Computed values

According to DFT-HSE06, orthorhombic CuAgC4N6 [Amm2] (+2% biaxial strain parallel to (001), zero out-of-plane strain) has a calculated smallest valence-to-conduction band gap at the same k-point of 3.882 eV.
At the HSEsol level, pyrochlore La2Sn2O7 (-3% uniaxial deformation along [110]) shows a calculated smallest valence-to-conduction band gap at the same k-point of 4.431 eV. Experimentally, unstrained La2Sn2O7 (cubic, Fd-3m) has an optical gap of 3.93 eV (hydrothermal powder, 13 nm crystallites, from absorption edge, UV-vis diffuse reflectance).